DFT results

BaCaTe2 (space group R-3m) was studied in r²SCAN+rVV10 shifted to the HSE06 gap, where its calculated onset above band gap equals 0.79 eV, its onset of direct absorption at 10 per μm equals 3.09 eV, its direct absorption at 589 nm equals 0.00 per μm and its efficiency of an ideal solar cell 0.5 μm thick by direct absorption equals 3.6 %.

Mg2(O2)F5 (space group Cmmm) was studied in r²SCAN shifted to the HSE06 gap, where its calculated onset above band gap equals 0.03 eV, its onset of direct absorption at 10 per μm equals 2.46 eV, its direct absorption at 589 nm equals 0.00 per μm and its efficiency of an ideal solar cell 0.5 μm thick by direct absorption equals 17.1 %.

Zn2SnSe4 (space group P-42m) was studied in r²SCAN+rVV10 shifted to the HSE06 gap, where its calculated onset above band gap equals 0.18 eV, its onset of direct absorption at 10 per μm equals 2.72 eV, its direct absorption at 589 nm equals 4.8 per μm and its efficiency of an ideal solar cell 0.5 μm thick by direct absorption equals 28.8 %.

As2I3PSr6 (space group C2/m) was studied in r²SCAN+rVV10 shifted to the HSE06 gap, where its calculated onset above band gap equals 0.16 eV, its onset of direct absorption at 10 per μm equals 2.78 eV, its direct absorption at 589 nm equals 0.00 per μm and its efficiency of an ideal solar cell 0.5 μm thick by direct absorption equals 14.7 %.

Within r²SCAN+rVV10 shifted to the HSE06 gap, C10H4N2S2 (space group P-1) is found to have a calculated onset above band gap of 0.40 eV, an onset of direct absorption at 10 per μm of 2.78 eV, a direct absorption at 589 nm of 0.00 per μm and an efficiency of an ideal solar cell 0.5 μm thick by direct absorption of 5.9 %.

Within r²SCAN shifted to the HSE06 gap, Bi4Hf2Ni4Zr (space group I-42m) is found to have a calculated onset above band gap of 0.54 eV, an onset of direct absorption at 10 per μm of 1.43 eV, a direct absorption at 589 nm of 63 per μm and an efficiency of an ideal solar cell 0.5 μm thick by direct absorption of 14.0 %.

BiCu2InSe4 (space group I-42m) was studied in r²SCAN shifted to the HSE06 gap + spin-orbit coupling, where its calculated onset above band gap equals 0.35 eV, its onset of direct absorption at 10 per μm equals 1.53 eV, its direct absorption at 589 nm equals 22 per μm and its efficiency of an ideal solar cell 0.5 μm thick by direct absorption equals 20.9 %.

Within r²SCAN+rVV10 shifted to the HSE06 gap, As2Eu3S8 (space group R-3c) is found to have a calculated onset above band gap of 0.01 eV, an onset of direct absorption at 10 per μm of 1.66 eV, a direct absorption at 589 nm of 25 per μm and an efficiency of an ideal solar cell 0.5 μm thick by direct absorption of 27.3 %.

Within r²SCAN shifted to the HSE06 gap, HoN4Pm2Tb (space group P2/m) (remark: 4f levels left out) is found to have a calculated onset above band gap of 0.19 eV, an onset of direct absorption at 10 per μm of 1.00 eV, a direct absorption at 589 nm of 23 per μm and an efficiency of an ideal solar cell 0.5 μm thick by direct absorption of 19.5 %.

Within r²SCAN shifted to the HSE06 gap, As2CsCu3Na2 (space group R-3m) is found to have a calculated onset above band gap of 0.01 eV, an onset of direct absorption at 10 per μm of 2.04 eV and an efficiency of an ideal solar cell 0.5 μm thick by direct absorption of 32.6 %.

Within r²SCAN+U shifted to the HSE06 gap, F6FeSn (space group C2/m) is found to have a calculated onset above band gap of 2.81 eV, an onset of direct absorption at 10 per μm of 6.05 eV, a direct absorption at 589 nm of 0.00 per μm and an efficiency of an ideal solar cell 0.5 μm thick by direct absorption of 0.1 %.

Within r²SCAN+rVV10 shifted to the HSE06 gap, Br2Cl6K3Nb (space group C2/m) is found to have a calculated onset above band gap of 0.21 eV, an onset of direct absorption at 10 per μm of 3.33 eV, a direct absorption at 589 nm of 1.2 per μm and an efficiency of an ideal solar cell 0.5 μm thick by direct absorption of 16.0 %.

Within r²SCAN+U shifted to the HSE06 gap, NiO5RhSr2 (space group Cc) is found to have a calculated onset above band gap of 0.17 eV, an onset of direct absorption at 10 per μm of 1.09 eV, a direct absorption at 589 nm of 5.9 per μm and an efficiency of an ideal solar cell 0.5 μm thick by direct absorption of 25.8 %.

Within r²SCAN+rVV10 shifted to the HSE06 gap, PdS3Sn (space group C2/m) is found to have a calculated onset above band gap of 0.46 eV, an onset of direct absorption at 10 per μm of 2.85 eV, a direct absorption at 589 nm of 0.00 per μm and an efficiency of an ideal solar cell 0.5 μm thick by direct absorption of 10.8 %.

CeKS4U (space group Imma) was studied in r²SCAN+rVV10 shifted to the HSE06 gap, where its calculated onset above band gap equals 0.14 eV, its onset of direct absorption at 10 per μm equals 3.27 eV, its direct absorption at 589 nm equals 0.00 per μm and its efficiency of an ideal solar cell 0.5 μm thick by direct absorption equals 7.8 %.

KNaAg2Se2 (space group P-3m1) was studied in r²SCAN+rVV10 shifted to the HSE06 gap, where its calculated onset above band gap equals 0.01 eV, its onset of direct absorption at 10 per μm equals 2.25 eV, its direct absorption at 589 nm equals 8.2 per μm and its efficiency of an ideal solar cell 0.5 μm thick by direct absorption equals 30.7 %.

Within r²SCAN+U shifted to the HSE06 gap, CrNa3O4 (space group P2_1) is found to have a calculated onset above band gap of 0.10 eV, an onset of direct absorption at 10 per μm of 2.65 eV, a direct absorption at 589 nm of 0.00 per μm and an efficiency of an ideal solar cell 0.5 μm thick by direct absorption of 4.8 %.

Cs2CdSnF6 (space group P4/mmm) was studied in r²SCAN shifted to the HSE06 gap, where its calculated onset above band gap equals 1.35 eV, its onset of direct absorption at 10 per μm equals 3.51 eV, its direct absorption at 589 nm equals 0.00 per μm and its efficiency of an ideal solar cell 0.5 μm thick by direct absorption equals 1.2 %.

Within r²SCAN+rVV10 shifted to the HSE06 gap, C11H10O3 (space group P2_1) is found to have a calculated onset above band gap of 0.04 eV, an onset of direct absorption at 10 per μm of 2.79 eV, a direct absorption at 589 nm of 0.00 per μm and an efficiency of an ideal solar cell 0.5 μm thick by direct absorption of 8.8 %.

Within r²SCAN+rVV10 shifted to the HSE06 gap, Mo2STe3 (space group P3m1) is found to have a calculated onset above band gap of 0.90 eV, an onset of direct absorption at 10 per μm of 1.56 eV, a direct absorption at 589 nm of 24 per μm and an efficiency of an ideal solar cell 0.5 μm thick by direct absorption of 9.7 %.

Within r²SCAN+rVV10 shifted to the HSE06 gap, PaSe4Tl4 (space group C2/m) is found to have a calculated onset above band gap of 0.08 eV, an onset of direct absorption at 10 per μm of 3.60 eV, a direct absorption at 589 nm of 1.8 per μm and an efficiency of an ideal solar cell 0.5 μm thick by direct absorption of 20.4 %.

IrO6RuSn (space group P4_2nm) was studied in r²SCAN shifted to the HSE06 gap, where its calculated onset above band gap equals 0.12 eV, its onset of direct absorption at 10 per μm equals 1.69 eV, its direct absorption at 589 nm equals 33 per μm and its efficiency of an ideal solar cell 0.5 μm thick by direct absorption equals 26.8 %.

F6NiRu (space group R-3) was studied in r²SCAN+U shifted to the HSE06 gap, where its calculated onset above band gap equals 0.05 eV, its onset of direct absorption at 10 per μm equals 4.68 eV, its direct absorption at 589 nm equals 0.00 per μm and its efficiency of an ideal solar cell 0.5 μm thick by direct absorption equals 5.5 %.

Cs2RhF6 (space group I4/mmm) was studied in r²SCAN shifted to the HSE06 gap, where its calculated onset above band gap equals 2.84 eV, its onset of direct absorption at 10 per μm equals 5.32 eV, its direct absorption at 589 nm equals 0.00 per μm and its efficiency of an ideal solar cell 0.5 μm thick by direct absorption equals 1.7 %.